Simulation summary

Calculations on a Zn-for-Tl substitution in Tl2AlF5 (space group Cmcm) (substitution level 1/8) with HSE06 yield a calculated max. energy gap near EF of 2.844 eV, a calculated HOMO-LUMO gap of 1.809 eV, a total magnetic moment per cell of 1 Bohr magnetons and a largest local spin magnetic moment μ_spin of 0.221 Bohr magnetons. With r2SCAN+rVV10, we obtain for the Sc4PtNi2Au (10-10) surface (space group R-3m) (d_slab = 5.3 Å) a DOS near EF (about ±0.2 eV) of 0.760 states/eV per atom. Calculations on the Pt4CuSn (100) surface (space group C2/m) (d_slab = 6.6 Å) with BEEF-vdW yield a DOS near EF (about ±0.2 eV) of 0.705 states/eV per atom. Calculations on the TaMn2Ge (110) surface (space group Fm-3m) (d_slab = 8.3 Å) with r2SCAN+rVV10 yield a DOS near EF (about ±0.2 eV) of 0.515 states/eV per atom, a spin polarization near EF of -3.17 % and a largest local spin magnetic moment μ_spin of 3.631 Bohr magnetons. With r²SCAN, we obtain for a La-for-Ca substitution in alpha-ThSi2-type CaSi2 (substitution level 1/10) a ΔE_sub of -1.0 eV. With HISS, we obtain for the Cd3ZnS3Se (010) surface (space group Cm) (d_slab = 6.1 Å) an ionization potential of 6.9 eV. Calculations on a Sn-for-Ge substitution (4-fold site) in Sr2MgAu4Ge3 (space group C222) (substitution level 1/9) with LDA (remark: doubtful: it includes the strain energy of another functional's geometry) yield a ΔE_sub of -0.3 eV. Calculations on CaPtZn2 (space group R3m) with PBEsol (remark: without LO-TO splitting) yield a top zone-centre optical mode of 237 1/cm. In the lab, InP (F-43m) shows a surface energy of 0.86 J/m² (single crystal, (110) face, indentation bend fracture). With HISS, we obtain for the InP (001) surface (space group P4_2/mnm) (d_slab = 10.4 Å) (remark: doubtful: it includes the strain energy of another functional's geometry) a surface energy of 0.7 J/m2. Calculations on Ag5In4 (space group P-1) with PBEsol (remark: without LO-TO splitting) yield a top zone-centre optical mode of 150 1/cm. With AM05, we obtain for a neutral P vacancy in ThP2S6 (space group P4_2/m) (simulation box of 36 atoms) a total magnetic moment per cell of 1 Bohr magnetons and a largest local spin magnetic moment μ_spin of 0.243 Bohr magnetons. With r²SCAN, we obtain for CsC2N5 (space group C2/c) a lattice parameter along the a axis of 8.423 Å, a length of lattice vector b of 11.10 Å and a length of lattice vector c of 6.902 Å. With r2SCAN+D3(BJ), we obtain for a Cd-for-In substitution (site 2 of 2) in ε-InSe (substitution level 1/16) a lattice parameter along the a axis of 4.046 Å, a length of lattice vector c of 16.53 Å, a ⟨d⟩ from the doped site to its 4 NNs of 2.668 Å and a per-atom volume change ΔV/V0 of -0.908 %. Calculations on Zr2NiAl8 (space group P4/mmm) with HSE06 yield a DOS near EF (about ±0.4 eV) of 0.300 states/eV per atom. With AM05, we obtain for Lu substituting for Mg in antifluorite Mg2Ge (space group Fm-3m) (1 in 32) a ΔE_sub of -0.2 eV. With optPBE-vdW, we obtain for a neutral Pt vacancy in MgSc2Pt2 (space group P4/mbm) (simulation box of 30 atoms) a DOS near EF (about ±0.4 eV) of 0.770 states/eV per atom. Calculations on SnSi3C (space group Imm2) with r²SCAN yield a calculated band gap of 0.0 eV. Calculations on a neutral Sn vacancy (site 4 of 8) in Au3Cu4InSn8 (space group P3m1) (simulation box of 48 atoms) with PBEsol yield a DOS near EF (about ±0.4 eV) of 0.408 states/eV per atom. Calculations on the TaNb2Mn3 (110) surface (space group P4/mmm) (d_slab = 6.4 Å) with HSE06 yield an E_vac − EF of 4.4 eV. With r²SCAN, we obtain for the TaCuZn2 (110) surface (space group P4/mmm) (d_slab = 3.9 Å) a ⟨dNN⟩ of 2.557 Å, a z_max − z_min of the slab's atomic positions of 2.288 Å and a closest atom–atom distance of 2.521 Å. Calculations on a (10-10) film of AlSiO3 (about 8 Å thick (on the ordered crystal's own axes), with S for the outermost O) with HSE06 yield a calculated smallest direct gap of 4.435 eV. Calculations on the (100) surface of YZrAs (space group P4/nmm) (4.1 Å film) with HSE06 yield a DOS near EF (about ±0.2 eV) of 1.310 states/eV per atom. With r²SCAN, we obtain for F substituting for C in Ti2AlC MAX phase (space group P63/mmc) (1 in 8) a DOS near EF (about ±0.4 eV) of 0.432 states/eV per atom. Calculations on the TiCoSi4 (11-20) surface (space group R-3m) (d_slab = 7.2 Å) with LDA (remark: doubtful: it includes the strain energy of another functional's geometry) yield a surface energy of 2.0 J/m2.